Computed values

orthorhombic antipolar ZrO2 (space group No. 61, Pbca) containing barium on 6.25% and molybdenum on 6.25% of its cation sites, stress-free, Zr28Ba2Mo2O64 SQS supercell, one configuration | r²SCAN+rVV10 | average Bader charge of Ba: 1.55 e | average Bader charge of Zr: 2.68 e | average Bader charge of Mo: 2.85 e | average Bader charge of O: -1.31 e
antipolar Pbca-Hf0.5Zr0.5O2 with 3.12% of the host cations replaced by barium and 1.56% of the oxygen sites left vacant to compensate, εxx = εyy = -2% referred to the polar phase's (111) plane, this phase's own lowest-energy orientation, one SQS realization, Zr16Hf15BaO63 | r²SCAN+rVV10 | average Bader charge of Ba: 1.53 e | average Bader charge of Hf: 2.72 e | average Bader charge of Zr: 2.68 e | average Bader charge of O: -1.35 e
t-phase HfO2 (P42/nmc) with 6.25% Ba (cation-site basis) and 3.12% compensating O vacancies (O-site basis), εxx = εyy = 0% referred to the polar phase's (111) plane, this phase's own lowest-energy orientation, one SQS realization, Hf30Ba2O62 | r²SCAN+rVV10 (remark: the tetragonal cell is distorted, and is tetragonal only on average) | average Bader charge of Ba: 1.55 e | average Bader charge of Hf: 2.73 e | average Bader charge of O: -1.37 e